Computed values

crystal, system, method, remark, "work of separation for cohesive failure in the WSi₂, leaving its interfacial layer bonded to the other side [J/m2]"
the coincidence interface of tetragonal WSi2(110) with Ta-terminated WC-type TaN(0001), "matched at 4:9 surface cells, rotated by 0.2°, TaN strained by 3.1% and 2.3%", r2SCAN+rVV10, not checked against measurements; an idealized interface, 4.63
coincidence interface of tetragonal WSi2(110) with N-terminated TiN(111), "matched at 4:9 surface cells, rotated by 0.2°, TiN strained by 1.2% and 0.4%", RPBE, not checked against measurements; an idealized interface; a lower structure may exist, 3.96